DFT results

vdW-DF2 predicts that Na2SeS (space group P63mc) (+1.6% biaxial strain in the (10-10) plane, other dimensions held) has a reciprocal of the direction-averaged inverse hole effective mass of 0.803 m_e.
rev-vdW-DF2 gives ordered Ge₀.₇₅Si₀.₂₅C (space group P6̄m2) (+1% [112̄0] uniaxial strain) a reciprocal of the direction-averaged inverse hole effective mass of 0.595 m_e, a strain energy of 1.878 meV atom⁻¹ and a σ_uniaxial (tensile > 0) of 3.995 GPa.
TASK predicts that orthorhombic tungsten trioxide (space group Pbcn) (remark: doubtful) has a reciprocal of the direction-averaged inverse hole effective mass of 1.893 m_e.
WC gives ordered Ba₀.₅Ca₀.₅ZrO₃ (space group Amm2) (remark: doubtful) a reciprocal of the direction-averaged inverse hole effective mass of 1.721 m_e.
DFT (PBEsol) predicts that Mn3 O6 W1 (space group R3̄) (-1% [112̄0] uniaxial strain) (remark: not the ground state; doubtful: the gap is so narrow that the bands may be inverted) has a reciprocal of the direction-averaged inverse hole effective mass of 1.860 m_e.
HSE03+SOC gives C4H5N3Se (space group P-1) (on the lattice of C4H5N3S) (remark: doubtful) a reciprocal of the direction-averaged inverse hole effective mass of 2.721 m_e.
rVV10 gives Rb1 Se4 Ta1 Tl2 (space group I4̄2m) a reciprocal of the direction-averaged inverse hole effective mass of 0.536 m_e.
PBEsol+U gives F3 In1 Ni1 (space group Pm3̄m) a reciprocal of the direction-averaged inverse hole effective mass of 1.423 m_e, a frequency of the highest optical mode at Γ in the computed cell of 482.5 cm^-1 and a largest local magnetic moment (spin contribution) of 1.764 μB.
BLYP predicts that Br1 O4 Y3 (space group P4/mmm) has a reciprocal of the direction-averaged inverse hole effective mass of 1.179 m_e.
r2SCAN meta-GGA gives Hg1 La2 Ni1 O6 (space group R3̄) a reciprocal of the direction-averaged inverse hole effective mass of 1.085 m_e.
r2SCAN meta-GGA gives ordered Ta₁.₅Nb₀.₅O₅ (space group Cm) (under 4 GPa pressure) (remark: doubtful) a reciprocal of the direction-averaged inverse hole effective mass of 2.082 m_e.
optB88-vdW predicts that carbon diselenide (space group P4₂/mnm) (remark: doubtful) has a reciprocal of the direction-averaged inverse hole effective mass of 0.962 m_e.
DFT (PBEsol) gives H6 Mg2 Ru1 (space group Fm3̄m) (under 6 GPa pressure) (remark: doubtful: two programs disagree under PBEsol) a reciprocal of the direction-averaged inverse hole effective mass of 8.359 m_e.
DFT (PBEsol) gives Cd1 Mg5 S1 Se5 (space group P3m1) a reciprocal of the direction-averaged inverse hole effective mass of 0.537 m_e.
r²SCAN+D3(BJ) predicts that C6 N6 Te3 (space group P2₁/m) has a reciprocal of the direction-averaged inverse hole effective mass of 0.543 m_e.
r²SCAN+rVV10 gives tin monoxide (space group Pmn2₁) (-0.5% (100) biaxial strain) a reciprocal of the direction-averaged inverse hole effective mass of 0.744 m_e, a strain energy of 0.293 meV atom⁻¹ and a mean in-plane normal stress in the tension-positive convention of -0.205 GPa.